Task: estimate the SevenNet-0 (machine-learned potential) result for ZnYScAl (space group F-43m).
Answer: shear modulus (Hill average) 17.43 GPa, Young's modulus (Hill average) 48.17 GPa, elastic constant C11 81.50 GPa, elastic constant C12 60.90 GPa, elastic constant C44 24.81 GPa and Poisson's ratio (Hill average) 0.382

Q: What does PET-OMat-S (machine-learned potential) give for TaWNb2P4 (space group Fmm2)?
A: The shear modulus (Hill average) is 127.1 GPa, the Young's modulus (Hill average) is 313.2 GPa, the Poisson's ratio (Hill average) is 0.232, the longitudinal speed of sound in a polycrystal is 6.386 km/s, the transverse speed of sound in a polycrystal is 3.774 km/s and the elastic Debye temperature is 497.3 K.

Task: estimate the PET-MAD-S 1.6 (machine-learned potential) result for RbScTe2 (space group P63/mmc).
Answer: shear modulus (Hill average) 20.70 GPa, Young's modulus (Hill average) 51.19 GPa, elastic constant C11 58.21 GPa, elastic constant C12 17.20 GPa, elastic constant C13 19.48 GPa and elastic constant C33 63.12 GPa

Q: What does SevenNet-0 (machine-learned potential) give for HfSc2MgO6 (space group R3, rhombohedral)?
A: The shear modulus (Hill average) is 72.17 GPa, the Young's modulus (Hill average) is 187.7 GPa, the elastic constant C11 is 269.6 GPa, the elastic constant C12 is 126.1 GPa, the elastic constant C13 is 100.5 GPa and the elastic constant C33 is 228.1 GPa.

Task: estimate the PET-OMat-S (machine-learned potential) result for Ni2AuGa (space group P4/mmm).
Answer: shear modulus (Hill average) 65.98 GPa, Young's modulus (Hill average) 173.9 GPa, elastic constant C11 236.6 GPa, elastic constant C12 104.3 GPa, elastic constant C13 133.9 GPa and elastic constant C33 218.0 GPa

Q: What does PBEsol give for SrRbSbCl6 (space group P312, trigonal)?
A: The shear modulus (Hill average) is 4.44 GPa, the Young's modulus (Hill average) is 11.83 GPa, the elastic constant C11 is 24.98 GPa, the elastic constant C12 is 15.94 GPa and the elastic constant C13 is 8.54 GPa.

Q: What does MACE-MPA-0 (machine-learned potential) give for RhTiP (space group P-62m, hexagonal)?
A: The shear modulus (Hill average) is 73.78 GPa, the Young's modulus (Hill average) is 194.1 GPa, the elastic constant C11 is 252.2 GPa, the elastic constant C12 is 107.2 GPa, the elastic constant C13 is 142.7 GPa and the elastic constant C33 is 303.8 GPa.

Q: What does PBEsol give for TiSr2GeO6 (space group Fm-3m, cubic)?
A: The shear modulus (Hill average) is 120.5 GPa, the Young's modulus (Hill average) is 297.5 GPa, the elastic constant C11 is 330.4 GPa, the elastic constant C12 is 115.0 GPa and the elastic constant C44 is 129.9 GPa.

Q: What does PET-OMat-S (machine-learned potential) give for Ru3RhAu4 (space group C222)?
A: The shear modulus (Hill average) is 63.00 GPa, the Young's modulus (Hill average) is 170.8 GPa, the highest zone-centre vibration of the computed cell is 199.3 cm⁻¹, the energy of mixing from RhAu and RuAu in the I41/amd structure is 5.100 meV/atom, the Poisson's ratio (Hill average) is 0.356 and the longitudinal speed of sound in a polycrystal is 4.219 km/s.

Task: estimate the PET-OMAD-S (machine-learned potential) result for MgTa3 (space group P4/mmm, tetragonal).
Answer: shear modulus (Hill average) 53.25 GPa, Young's modulus (Hill average) 138.3 GPa, elastic constant C11 170.9 GPa, elastic constant C12 116.3 GPa, elastic constant C13 88.73 GPa and elastic constant C33 128.0 GPa

Q: What does PET-OMat-S (machine-learned potential) give for ZnAg2SiTe4 (space group I-4, tetragonal)?
A: The shear modulus (Hill average) is 15.83 GPa, the Young's modulus (Hill average) is 42.10 GPa, the elastic constant C11 is 56.60 GPa, the elastic constant C12 is 35.14 GPa, the elastic constant C13 is 34.61 GPa and the elastic constant C33 is 50.28 GPa.

Task: estimate the PET-MAD-S 1.6 (machine-learned potential) result for Ga3MgCa2 (space group R-3m, rhombohedral).
Answer: shear modulus (Hill average) 30.19 GPa, Young's modulus (Hill average) 73.76 GPa, elastic constant C11 81.93 GPa, elastic constant C12 28.51 GPa, elastic constant C13 16.38 GPa and elastic constant C33 112.1 GPa

Q: What does PET-OMAD-S (machine-learned potential) give for Hg5S2Se3 (space group R3m, rhombohedral)?
A: The shear modulus (Hill average) is 13.91 GPa, the Young's modulus (Hill average) is 38.36 GPa, the elastic constant C11 is 76.99 GPa, the elastic constant C12 is 42.23 GPa, the elastic constant C13 is 38.15 GPa and the elastic constant C33 is 82.70 GPa.

Q: What does PET-OMat-S (machine-learned potential) give for In4AuCuSc6 (space group I4/mmm, tetragonal)?
A: The shear modulus (Hill average) is 38.36 GPa, the Young's modulus (Hill average) is 97.83 GPa, the highest zone-centre vibration of the computed cell is 229.7 cm⁻¹, the energy of mixing from Sc3AuIn2 and Sc3CuIn2 in the P4/mmm structure is 0.381 meV/atom, the Poisson's ratio (Hill average) is 0.275 and the longitudinal speed of sound in a polycrystal is 4.390 km/s.

Task: estimate the SevenNet-0 (machine-learned potential) result for Al2Au3Ta (space group P4/mmm, tetragonal).
Answer: shear modulus (Hill average) 6.90 GPa, Young's modulus (Hill average) 20.35 GPa, elastic constant C11 137.6 GPa, elastic constant C12 126.8 GPa, elastic constant C13 126.9 GPa and elastic constant C33 161.8 GPa

Q: What does PET-OMat-S (machine-learned potential) give for Cu5La (space group F-43m, cubic)?
A: The shear modulus (Hill average) is 18.62 GPa, the Young's modulus (Hill average) is 52.40 GPa, the elastic constant C11 is 119.2 GPa, the elastic constant C12 is 81.34 GPa, the elastic constant C44 is 18.43 GPa and the Poisson's ratio (Hill average) is 0.407.